First-principles data

formula, system, theory, remark, nearest-neighbour distance from the molecule's Cl to surface Hf [angstrom], nearest-neighbour distance from the molecule's Hf to surface O [angstrom], minimum Hf(molecule)–S(inhibitor) distance [angstrom], precursor Hf height above the top non-hydrogen atom of the undisturbed layer [angstrom], net charge of the adsorbed molecule by Bader charge analysis [e]
amorphous HfO₂ surface bearing 6.7 OH groups per nm², "HfCl4 adsorbed on a full inhibitor layer of 1,2-ethanedithiol (bound by ethanedithiol + OH* → C2H5S2* + H2O; 3.3 per nm²), less one molecule per cell,, 1.19 nm² supercell", r2SCAN+rVV10, one patch of a glass that a learned potential made, 2.79, 2.29, 2.68, -0.3, -0.14